{"compound": "atomic N on the Ru(101̄5) stepped surface", "system": "1.0 N atoms per nm², energetically preferred site", "method": "BEEF-vdW on rescaled rev-vdW-DF2 geometries", "remark": "the same calculation in rev-vdW-DF2 missed its lab check on pure metals", "energy change on dissociating gaseous NH₃ into one N adatom and 3/2 H₂(g) (negative if energy is released) [eV]": -0.29}
{"compound": "atomic O on the Al-terminated NiAl(100) surface", "system": "1.5 O atoms/nm², most stable site", "method": "BEEF-vdW on rescaled rev-vdW-DF2 geometries", "remark": "the same calculation in rev-vdW-DF2 missed its lab check on pure metals; the clean slab may be magnetic", "E_ads(O) vs. H₂O(g) − H₂(g) (exothermic if < 0) [eV]": -1.89}